Computed values

| Formula | Case | Functional | ⁶⁹Ga quadrupole coupling constant [MHz] | Spin-up minus spin-down electron count in the atom's Voronoi cell [electrons] |
|---|---|---|---|---|
| gallium nitride | complex of a substitutional manganese impurity at the gallium site and interstitial lithium, charge +1, spin 2, about C1 symmetry, nucleus: Ga with 4 N at 1.94 to 1.96 Å, 3.14 Å from the atom with the most spin | DD-PBE0 on HSE06 geometries | 7.03 | 0.009 |